Computed values

With HSEsol, we obtain for monoclinic Cs$_3$P$_2$ [C2/c] a calculated energy band gap of 0.2 eV. With DD-RSH-CAM with spin-orbit coupling, we obtain for orthorhombic SnAlF$_5$ [Immm] a calculated energy band gap of 7.0 eV.